DFT results

compound	symmetry	functional	remark	magnetic moment [μB per atom]
KZnAs	P63/mmc	r2SCAN+rVV10	-	0.00
SmGaS3	Pnma	r2SCAN	4f moments left out	0.00
AlAgK2Sb2	Ibam, No. 72	r2SCAN	-	0.00
TeSeO4	P4_2/m, No. 84	HSE06+D3	-	0.00
Ga6ON5	R3m, No. 160	r2SCAN	-	0.00
titanium(III) nitride	-	r2SCAN	-	0.00
BaXeF8	P422	r2SCAN+rVV10	-	0.00
scandium orthoaluminate	C2/m, No. 12	r2SCAN	-	0.00
Li4C4As	P2_1/m, No. 11	r2SCAN	-	0.00
MnNiCd2O4	P2/c, No. 13	r2SCAN+U	-	0.00
ScMg9N2	R3m	PBEsol	-	0.00
HfNb2C2	Immm	r2SCAN	-	0.00
FeCo2Ni	P4/mmm	r2SCAN	-	1.77
Cs5Co9ZnAs10	I-4	r2SCAN	-	0.00
WO3	C2	r2SCAN	-	0.00
Fe4VTiGe2	R-3m, No. 166	r2SCAN	-	0.00
trisodium hexafluorochromate	P2_1/c, No. 14	HSE06	the magnetic order is undecided	0.30
InScO	R-3m, No. 166	r2SCAN	-	0.00
Pt2Cr	Immm, No. 71	r2SCAN	-	0.00
W3LiO5N	Cmc2_1, No. 36	r2SCAN+U	-	0.00
ZnGeClF3	P2_13, No. 198	HSE06	-	0.00
palladium(IV) oxide	Pnma, No. 62	r2SCAN+rVV10	-	0.00
ordered Hf0.5Ti2.5Sb	P-4m2, No. 115	r2SCAN	-	0.58
NaLaRh2O6	Pmn21	r2SCAN	-	0.20